compound, case, functional, remark, result
isolated neutral V–Rh atom pair, "b = 0 trajectory on the lowest electronic state found, as a function of relative translational energy", scalar-relativistic LDA, not checked against measurements, distance of closest approach r0 at E = 1 eV 1.470 Å; distance of closest approach r0 at E = 3 eV 1.434 Å; distance of closest approach r0 at E = 10 eV 1.344 Å; distance of closest approach r0 at E = 30 eV 1.205 Å; distance of closest approach r0 at E = 100 eV 0.999 Å; distance of closest approach r0 at E = 300 eV 0.797 Å
isolated neutral B–Re atom pair, "b = 0 trajectory on the lowest electronic state found, as a function of relative translational energy", scalar-relativistic r²SCAN, "not checked against measurements; lacks spin-orbit coupling, which matters here", distance of closest approach r0 at E = 1 eV 1.400 Å; distance of closest approach r0 at E = 3 eV 1.345 Å; distance of closest approach r0 at E = 10 eV 1.221 Å; distance of closest approach r0 at E = 30 eV 1.048 Å; distance of closest approach r0 at E = 100 eV 0.820 Å; distance of closest approach r0 at E = 300 eV 0.615 Å
an isolated pair of neutral Cr and Y atoms, "lowest electronic state found, head-on collision, by centre-of-mass energy", scalar-relativistic PBE0, not checked against measurements, distance of closest approach r0 at E = 1 eV 1.871 Å; distance of closest approach r0 at E = 3 eV 1.694 Å; distance of closest approach r0 at E = 10 eV 1.486 Å; distance of closest approach r0 at E = 30 eV 1.269 Å; distance of closest approach r0 at E = 100 eV 1.021 Å; distance of closest approach r0 at E = 300 eV 0.803 Å
isolated neutral Na–Cu atom pair, "b = 0 trajectory on the lowest electronic state found, as a function of relative translational energy", scalar-relativistic PBE0, not checked against measurements, distance of closest approach r0 at E = 1000 eV 0.426 Å; distance of closest approach r0 at E = 3000 eV 0.2812 Å
isolated neutral Se–Ir atom pair, "b = 0 trajectory on the lowest electronic state found, as a function of relative translational energy", scalar-relativistic LDA, "not checked against measurements; lacks spin-orbit coupling, which matters here", distance of closest approach r0 at E = 1 eV 1.670 Å; distance of closest approach r0 at E = 3 eV 1.629 Å; distance of closest approach r0 at E = 10 eV 1.526 Å; distance of closest approach r0 at E = 30 eV 1.367 Å; distance of closest approach r0 at E = 100 eV 1.143 Å
isolated neutral Ga–Au atom pair, "b = 0 trajectory on the lowest electronic state found, as a function of relative translational energy", scalar-relativistic LDA, not checked against measurements, distance of closest approach r0 at E = 1 eV 1.763 Å; distance of closest approach r0 at E = 3 eV 1.703 Å; distance of closest approach r0 at E = 10 eV 1.569 Å; distance of closest approach r0 at E = 30 eV 1.383 Å; distance of closest approach r0 at E = 100 eV 1.141 Å; distance of closest approach r0 at E = 300 eV 0.905 Å
isolated neutral I–Pt atom pair, "b = 0 trajectory on the lowest electronic state found, as a function of relative translational energy", scalar-relativistic ωB97M-V, not checked against measurements, distance of closest approach r0 at E = 300 eV 1.025 Å; distance of closest approach r0 at E = 1000 eV 0.769 Å; distance of closest approach r0 at E = 3000 eV 0.566 Å
an isolated pair of neutral Mg and Zn atoms, "lowest electronic state found, head-on collision, by centre-of-mass energy", scalar-relativistic MP2, not checked against measurements, distance of closest approach r0 at E = 1 eV 2.259 Å; distance of closest approach r0 at E = 3 eV 1.910 Å; distance of closest approach r0 at E = 10 eV 1.501 Å; distance of closest approach r0 at E = 30 eV 1.165 Å; distance of closest approach r0 at E = 100 eV 0.887 Å; distance of closest approach r0 at E = 300 eV 0.667 Å
isolated neutral Ni–Te atom pair, "b = 0 trajectory on the lowest electronic state found, as a function of relative translational energy", scalar-relativistic LDA, not checked against measurements, distance of closest approach r0 at E = 1 eV 1.694 Å; distance of closest approach r0 at E = 3 eV 1.639 Å; distance of closest approach r0 at E = 10 eV 1.510 Å; distance of closest approach r0 at E = 30 eV 1.328 Å; distance of closest approach r0 at E = 100 eV 1.085 Å; distance of closest approach r0 at E = 300 eV 0.863 Å
an isolated pair of neutral H and Cs atoms, "lowest electronic state found, head-on collision, by centre-of-mass energy", scalar-relativistic PBE0, not checked against measurements, distance of closest approach r0 at E = 1000 eV 0.2139 Å; distance of closest approach r0 at E = 3000 eV 0.1138 Å
an isolated pair of neutral K and Mn atoms, "lowest electronic state found, head-on collision, by centre-of-mass energy", scalar-relativistic ωB97M-V, not checked against measurements, distance of closest approach r0 at E = 1 eV 2.546 Å; distance of closest approach r0 at E = 3 eV 1.968 Å; distance of closest approach r0 at E = 10 eV 1.527 Å; distance of closest approach r0 at E = 30 eV 1.222 Å; distance of closest approach r0 at E = 100 eV 0.922 Å; distance of closest approach r0 at E = 300 eV 0.697 Å
isolated neutral Se–Ru atom pair, "b = 0 trajectory on the lowest electronic state found, as a function of relative translational energy", scalar-relativistic LDA, not checked against measurements, distance of closest approach r0 at E = 1 eV 1.670 Å; distance of closest approach r0 at E = 3 eV 1.619 Å; distance of closest approach r0 at E = 10 eV 1.503 Å; distance of closest approach r0 at E = 30 eV 1.335 Å; distance of closest approach r0 at E = 100 eV 1.105 Å; distance of closest approach r0 at E = 300 eV 0.875 Å
isolated neutral Si–Ar atom pair, "b = 0 trajectory on the lowest electronic state found, as a function of relative translational energy", scalar-relativistic ωB97M-V, not checked against measurements, distance of closest approach r0 at E = 1 eV 2.105 Å; distance of closest approach r0 at E = 3 eV 1.816 Å; distance of closest approach r0 at E = 10 eV 1.506 Å; distance of closest approach r0 at E = 30 eV 1.239 Å; distance of closest approach r0 at E = 100 eV 0.942 Å; distance of closest approach r0 at E = 300 eV 0.651 Å
isolated neutral Mn–Ir atom pair, "b = 0 trajectory on the lowest electronic state found, as a function of relative translational energy", scalar-relativistic PBE0, "not checked against measurements; lacks spin-orbit coupling, which matters here", distance of closest approach r0 at E = 1 eV 1.740 Å; distance of closest approach r0 at E = 3 eV 1.652 Å; distance of closest approach r0 at E = 10 eV 1.479 Å; distance of closest approach r0 at E = 30 eV 1.286 Å; distance of closest approach r0 at E = 100 eV 1.061 Å
isolated neutral Ar–Kr atom pair, "b = 0 trajectory on the lowest electronic state found, as a function of relative translational energy", scalar-relativistic Hartree-Fock, the same calculation in r2SCAN missed its lab check on noble gases' repulsion below 80 eV, distance of closest approach r0 at E = 1 eV 2.625 Å; distance of closest approach r0 at E = 3 eV 2.281 Å; distance of closest approach r0 at E = 10 eV 1.885 Å; distance of closest approach r0 at E = 30 eV 1.490 Å; distance of closest approach r0 at E = 100 eV 1.092 Å; distance of closest approach r0 at E = 300 eV 0.800 Å
isolated neutral Mo–Tc atom pair, "b = 0 trajectory on the lowest electronic state found, as a function of relative translational energy", scalar-relativistic MP2, "not checked against measurements; far from CCSD(T), as second order isn't enough", distance of closest approach r0 at E = 3 eV 1.494 Å; distance of closest approach r0 at E = 10 eV 1.426 Å; distance of closest approach r0 at E = 30 eV 1.301 Å